Computed values

| Compound | Case | Method | Remark | Result |
|---|---|---|---|---|
| antipolar o-Hf0.5Zr0.5O2 (011) film (Pbca, freestanding, 8 cation layers thick) | Miller indices referred to a 10.0 × 5.2 × 5.1 Å cell, alternating Hf and Zr planes, 6 H2O adsorbed per 73 Å² cell on each surface | r2SCAN+rVV10 | not checked against measurements; some molecules are loosely bound and turn easily; sensitive to the arrangement of H | deviation of the cation interplanar spacing d_1,2 from its bulk value (planes indexed from the higher-vacuum-level surface) -3.8 %; deviation of the cation interplanar spacing d_2,3 from its bulk value (planes indexed from the higher-vacuum-level surface) 1.4 %; deviation of the cation interplanar spacing d_3,4 from its bulk value (planes indexed from the higher-vacuum-level surface) -0.6 %; deviation of the cation interplanar spacing d_4,5 from its bulk value (planes indexed from the higher-vacuum-level surface) 0.6 %; deviation of the cation interplanar spacing d_5,6 from its bulk value (planes indexed from the higher-vacuum-level surface) -0.7 %; deviation of the cation interplanar spacing d_6,7 from its bulk value (planes indexed from the higher-vacuum-level surface) 1.7 % |
| isolated slab with 5 metal-atom layers built from bulk Fm-3m ZrO2 in the (111) orientation | exchange of one O for 2 F on both faces, 2 per face per 45 Å² cell | r2SCAN+rVV10 | not checked against measurements; the film left that phase as it relaxed, and what it became depends on the search | percentage change from bulk in the separation of cation layers 1 and 2 (labelled from the surface inwards, mean of upper and lower faces) 5.9 %; percentage change from bulk in the separation of cation layers 2 and 3 (labelled from the surface inwards, mean of upper and lower faces) 4.2 % |